tetragonal PbTiO3(100)/half-Heusler DyNiSb(100) heterostructure by r2SCAN+rVV10 with HSE06 band edges (remark: 4f levels left out) → VBM of PbTiO3 relative to DyNiSb -2.55 eV, CBM of PbTiO3 relative to DyNiSb -0.124 eV
Au(001) on TeO2(101) (paratellurite structure) by r2SCAN+rVV10 → interlayer distance at the interface 2.36 angstrom
P-3m1 MgO2H2(0001) on R-3c Ga2O3(0001) by r2SCAN+rVV10 with HSE06 band edges → VBM of MgO2H2 relative to Ga2O3 -0.711 eV, CBM of MgO2H2 relative to Ga2O3 1.20 eV
monoclinic InGa3N4(010) [wurtzite (11-20)] with a cubic YB6(110) overlayer by r2SCAN+rVV10 with HSE06 band edges (remark: this method failed a lab check: a barrier's change between two metals on one substrate) → Schottky barrier Φn 0.580 eV, Schottky barrier Φp 1.61 eV
orthorhombic ZnSiN2(100)/monoclinic HgCdO2(100) interface by r2SCAN+rVV10 → interfacial work of separation 1.58 J/m², shortest nearest-neighbor distance across the interface 1.68 angstrom, interface dipole potential 0.897 eV
InSe(0001) [P-6m2]/orthorhombic Al2TiO5(010) heterostructure by r2SCAN+rVV10 with HSE06 band edges → VBM of InSe relative to Al2TiO5 3.40 eV, CBM of InSe relative to Al2TiO5 -0.219 eV
Au on an AlGaAs2(001) substrate by r2SCAN with HSE06 band edges (remark: this method failed a lab check: a barrier's change between two contacts on one III–V crystal; this method failed a lab check: a barrier's change between two nitrides or other such compounds on Si or Ge) → Schottky barrier Φn 1.11 eV, Schottky barrier Φp 0.633 eV
MgI2/ZrNCl van der Waals heterostructure by HSE06 with r2SCAN's spin-orbit shift → computed energy gap of ZrNCl 2.88 eV, computed energy gap of MgI2 4.25 eV
Immm CsO(011) on Pm-3m SrTiO3(100), fit 2 by r2SCAN+rVV10 with HSE06 band edges → VBM of CsO relative to SrTiO3 2.57 eV, CBM of CsO relative to SrTiO3 2.46 eV
film of Cu3Au(111) on β-gallia-structured Ga2O3(100) by r2SCAN+rVV10 (remark: this method failed a lab check: a work of adhesion's change between two substrates) → interfacial work of separation 0.690 J/m², interfacial work of adhesion (bounded above by 2γ of the metal) 0.694 J/m², contact angle 125 deg
Fm-3m TbTe(100) on Fm-3m TiC(100) by r2SCAN+rVV10 → interfacial work of separation 1.34 J/m², shortest nearest-neighbor distance across the interface 2.39 angstrom, work function difference (TbTe minus TiC) -1.27 eV
P-6m2 GaSe(0001) on P63mc BeO(11-20) by r2SCAN+rVV10 → interfacial work of separation 0.299 J/m², shortest nearest-neighbor distance across the interface 3.10 angstrom, interface dipole potential -0.0528 eV
cubic C(110)/orthorhombic Ag2SeO4(011) heterostructure by r2SCAN+rVV10 with HSE06 band edges → VBM of C relative to Ag2SeO4 0.345 eV, CBM of C relative to Ag2SeO4 3.62 eV
I-42d AgInTe2(110) on Fd-3m C(100) by r2SCAN+rVV10 → interfacial work of separation 1.77 J/m², shortest nearest-neighbor distance across the interface 2.12 angstrom, interface dipole potential -1.37 eV
cubic TiN(100)/orthorhombic In4Se3(010) interface by r2SCAN+rVV10 → shortest nearest-neighbor distance across the interface 2.71 angstrom, interface dipole potential -1.34 eV
tetragonal Ba2HfS4(001) with a B2 TbZn(100) overlayer by r2SCAN+rVV10 with HSE06 band edges (remark: this method failed a lab check: a barrier's change between two metals on one substrate; 4f levels left out) → Schottky barrier Φn -1.18 eV, Schottky barrier Φp 2.80 eV
film of Zn(0001) on MgO(110) by r2SCAN+rVV10 (remark: this method failed a lab check: a work of adhesion's change between two substrates) → interfacial work of separation 1.44 J/m², interfacial work of adhesion (bounded above by 2γ of the metal) 1.15 J/m², contact angle 0 deg
zircon-type HfSiO4(101)/cubic ZnSe(110) interface by r2SCAN+rVV10 → interfacial work of separation 0.581 J/m², shortest nearest-neighbor distance across the interface 1.98 angstrom, interface dipole potential -1.22 eV
NbN(100)/MoSSe monolayer (S side down) contact by r2SCAN+rVV10 with HSE06 band edges (remark: this method failed a lab check: a barrier's change between two contacts, against spectra) → Schottky barrier Φn 0.349 eV, Schottky barrier Φp 1.60 eV
orthorhombic InBr(110)/rhombohedral Al2O3(01-12) heterostructure by r2SCAN+rVV10 with HSE06 band edges → VBM of InBr relative to Al2O3 3.73 eV, CBM of InBr relative to Al2O3 -3.16 eV
cubic TiN(100)/defect chalcopyrite ZnAl2Se4(100) interface by r2SCAN+rVV10 (remark: this method failed a lab check: work of separation) → interfacial work of separation 0.344 J/m²
cubic Y2O3(110)/tetragonal Ga2AsP(112) [zincblende (110)] heterostructure by r2SCAN+rVV10 with HSE06 band edges → VBM of Y2O3 relative to Ga2AsP -3.24 eV, CBM of Y2O3 relative to Ga2AsP 0.682 eV
tetragonal CoPt(100)/rhombohedral Bi2Se3(0001) interface by r2SCAN+rVV10 → shortest nearest-neighbor distance across the interface 2.42 angstrom, interface dipole potential -1.07 eV
tetragonal Al4FeMn in P4/mmm by DFT-r2SCAN → K0 116 GPa